DFT results

NbC in Fm-3m, on the lattice of VC; MACE-MPA-0 (machine-learned potential); bulk modulus 680 GPa; vs experiment: unstrained NbC (NaCl type, Fm-3m): bulk modulus 311 GPa
Ta2Mo in Fmmm; EAM (force field); bulk modulus 216 GPa
MnFeNi6 in Pmm2, no. 25; MACE-MPA-0 (machine-learned potential); bulk modulus 185 GPa
ilmenite-type MgGeO3 in R-3; PET-OMat-S (machine-learned potential); bulk modulus 163 GPa; vs experiment: bulk modulus 195 GPa (ilmenite, powder, isothermal, diamond anvil cell XRD)
Al6P4SbAs in Pm, no. 6; PET-MAD-S 1.6+D3(BJ) (machine-learned potential); bulk modulus 73 GPa
cubic TiO2 in Fm-3m, no. 225; MACE-MPA-0+D3(BJ) (machine-learned potential); bulk modulus 256 GPa; vs experiment: TiO2 (phase not stated): bulk modulus 214 GPa (adiabatic)
NbZr3O8 in R-3m, no. 166; SevenNet-0 (machine-learned potential); bulk modulus 218 GPa
Ni2Al5 in P63/mmc; SevenNet-l3i5 (machine-learned potential); bulk modulus 114 GPa